With HSE06 hybrid DFT, we obtain for BaRu2O8 [C2/m] an optical permittivity ε$_{opt}$ of 3.28, a refractive index of 1.81, a birefringence of 0.080, an optical reflectivity at photon energies below E$_g$ of 0.083 and an electronic polarisability of 18.6 Å³ per formula unit.
Calculations on Y$_2$Hf$_2$O$_5$S$_2$ [I4/mmm, no. 139] with HSE06 hybrid DFT yield an optical permittivity ε$_{opt}$ of 4.56, a refractive index of 2.14, a birefringence of 0.059, an optical reflectivity at photon energies below E$_g$ of 0.131 and an electronic polarisability of 23.5 Å³ per formula unit.
Calculations on In$_2$SiS$_3$ [P$\bar{1}$, no. 2] with r²SCAN and r²SCAN+rVV10 yield an optical permittivity ε$_{opt}$ of 7.98, a refractive index of 2.83, a birefringence of 0.407, an optical reflectivity at photon energies below E$_g$ of 0.228, an electronic polarisability of 25.1 Å³ per formula unit and a wavenumber of the highest-lying longitudinal polar phonon of 579 1/cm.
Calculations on Sr$_7$W$_4$O$_{19}$ [C2/m, no. 12] with HSE06 hybrid DFT yield an optical permittivity ε$_{opt}$ of 4.03, a refractive index of 2.01, a birefringence of 0.073, an optical reflectivity at photon energies below E$_g$ of 0.112 and an electronic polarisability of 47.6 Å³ per formula unit.
With HSE06 hybrid DFT, we obtain for barium trisulfide [P$\bar{4}$2$_1$m, no. 113] an optical permittivity ε$_{opt}$ of 5.30, a refractive index of 2.30, a birefringence of 0.145, an optical reflectivity at photon energies below E$_g$ of 0.156 and an electronic polarisability of 13.8 Å³ per formula unit.
Calculations on Sr$_3$In$_2$P$_4$ [Pnnm, no. 58] with r²SCAN and r²SCAN+rVV10 yield an optical permittivity ε$_{opt}$ of 8.45, an ionic contribution to the dielectric constant of 7.20, a refractive index of 2.91, a birefringence of 0.180, an optical reflectivity at photon energies below E$_g$ of 0.238 and an electronic polarisability of 40.8 Å³ per formula unit.
Calculations on Li$_2$NbF$_6$ [P$\bar{3}$1m, no. 162] with r²SCAN and HSE06 yield an optical permittivity ε$_{opt}$ of 2.29, an ionic contribution to the dielectric constant of 5.57, a refractive index of 1.51, a birefringence of 0.010, an optical reflectivity at photon energies below E$_g$ of 0.042 and an electronic polarisability of 6.95 Å³ per formula unit.
Calculations on Ba$_3$CaSb$_2$O$_9$ [C2/c, no. 15] with HSE06 hybrid DFT yield an optical permittivity ε$_{opt}$ of 3.48, a refractive index of 1.87, a birefringence of 0.033, an optical reflectivity at photon energies below E$_g$ of 0.091 and an electronic polarisability of 25.2 Å³ per formula unit.
With r2SCAN meta-GGA, we obtain for Rb$_2$BaCr$_2$O$_8$ [R$\bar{3}$m, no. 166] (remark: has imaginary modes) an optical permittivity ε$_{opt}$ of 3.05, a refractive index of 1.75, a birefringence of 0.070, an optical reflectivity at photon energies below E$_g$ of 0.074, an electronic polarisability of 20.9 Å³ per formula unit and a wavenumber of the highest-lying longitudinal polar phonon of 984 1/cm.
Calculations on LiNdTiO$_4$ [P4/nmm, no. 129] with r2SCAN meta-GGA yield an optical permittivity ε$_{opt}$ of 4.51, an ionic contribution to the dielectric constant of 17.5, a refractive index of 2.12, a birefringence of 0.072, an optical reflectivity at photon energies below E$_g$ of 0.130 and an electronic polarisability of 10.8 Å³ per formula unit.
Calculations on FeH10C8O12 [P-1] with r²SCAN+U+rVV10 and HSE06 (remark: has imaginary modes) yield an optical permittivity ε$_{opt}$ of 2.95, a refractive index of 1.72, a birefringence of 0.446, an optical reflectivity at photon energies below E$_g$ of 0.070, an electronic polarisability of 26.3 Å³ per formula unit and a wavenumber of the highest-lying longitudinal polar phonon of 3496 1/cm.
Calculations on La$_2$I$_5$ [P2$_1$/m, no. 11] with r²SCAN+rVV10 and PBEsol yield an optical permittivity ε$_{opt}$ of 8.86, an ionic contribution to the dielectric constant of 3.19, a refractive index of 2.98, a birefringence of 0.817, an optical reflectivity at photon energies below E$_g$ of 0.247 and an electronic polarisability of 48.4 Å³ per formula unit.